Computed values

r2SCAN+U run on TlInPuCl6 (Pc) finished: Pu–Cl nearest-neighbor distance = 2.61 angstrom, In–Cl nearest-neighbor distance = 3.21 angstrom, Tl–Cl nearest-neighbor distance = 3.21 angstrom
r2SCAN run on cubic AgAuSc2 (Fm-3m, no. 225) finished: Sc–Ag nearest-neighbor distance = 2.94 angstrom, Sc–Au nearest-neighbor distance = 2.94 angstrom
r2SCAN run on tetragonal Al4FeNi15 (P4/mmm, no. 123) finished: Fe–Ni nearest-neighbor distance = 2.47 angstrom, nearest-neighbour Ni–Ni distance = 2.47 angstrom, Ni–Al nearest-neighbor distance = 2.49 angstrom
r2SCAN run on rhombohedral Mo6Na9O24Sc (R-3, no. 148) finished: Mo–O nearest-neighbor distance = 1.74 angstrom, Sc–O nearest-neighbor distance = 2.08 angstrom, Na–O nearest-neighbor distance = 2.31 angstrom
r2SCAN+rVV10 run on monoclinic AgBa2CuN (P2_1/m, no. 11) finished: Cu–N nearest-neighbor distance = 1.86 angstrom, Cu–Ag nearest-neighbor distance = 2.54 angstrom, Ba–N nearest-neighbor distance = 2.59 angstrom
r2SCAN run on TmPd2In (Fm-3m) finished: Pd–In nearest-neighbor distance = 2.89 angstrom, Tm–Pd nearest-neighbor distance = 2.89 angstrom
r2SCAN run on trigonal InPt3Sc2 (P-3m1, no. 164) finished: Sc–Pt nearest-neighbor distance = 2.78 angstrom, Pt–In nearest-neighbor distance = 2.80 angstrom
r2SCAN+rVV10 run on Mn2RuTe6 (P-31m) finished: Ru–Te nearest-neighbor distance = 2.66 angstrom, Mn–Te nearest-neighbor distance = 2.71 angstrom
r2SCAN+rVV10 run on trigonal Br6ErKSn (P312, no. 149) finished: Er–Br nearest-neighbor distance = 2.77 angstrom, Sn–Br nearest-neighbor distance = 2.96 angstrom, K–Br nearest-neighbor distance = 3.23 angstrom
r2SCAN run on CsV2AsO8 (P-3) finished: V–O nearest-neighbor distance = 1.61 angstrom, As–O nearest-neighbor distance = 1.82 angstrom, Cs–O nearest-neighbor distance = 3.15 angstrom
r2SCAN+rVV10 run on triclinic C17H14Cl2N2O2 (P-1, no. 2) finished: H–O nearest-neighbor distance = 0.98 angstrom, H–N nearest-neighbor distance = 1.03 angstrom, C–H nearest-neighbor distance = 1.08 angstrom, C–O nearest-neighbor distance = 1.27 angstrom, C–N nearest-neighbor distance = 1.32 angstrom, nearest-neighbour C–C distance = 1.37 angstrom
r2SCAN+rVV10 run on C6H4Cl2CuN2 (P21/c) finished: C–H nearest-neighbor distance = 1.08 angstrom, C–N nearest-neighbor distance = 1.16 angstrom, nearest-neighbour C–C distance = 1.38 angstrom, Cu–N nearest-neighbor distance = 1.99 angstrom, Cu–Cl nearest-neighbor distance = 2.26 angstrom
r2SCAN+rVV10 run on tetragonal BaCl6PbSn (P4_2nm, no. 102) finished: Sn–Cl nearest-neighbor distance = 2.82 angstrom, Pb–Cl nearest-neighbor distance = 2.88 angstrom, Ba–Cl nearest-neighbor distance = 3.01 angstrom
r2SCAN run on tetragonal Ca2GeN2 (P4_2/mbc, no. 135) finished: Ge–N nearest-neighbor distance = 1.85 angstrom, Ca–N nearest-neighbor distance = 2.38 angstrom
r2SCAN+rVV10 run on monoclinic AgHoSrTe3 (P2_1/m, no. 11) finished: Ag–Te nearest-neighbor distance = 2.82 angstrom, Ho–Te nearest-neighbor distance = 3.03 angstrom, Sr–Te nearest-neighbor distance = 3.33 angstrom
r2SCAN+U run on SrCu(SO4)2 (P-1) finished: S–O nearest-neighbor distance = 1.46 angstrom, Cu–O nearest-neighbor distance = 1.99 angstrom, Sr–O nearest-neighbor distance = 2.75 angstrom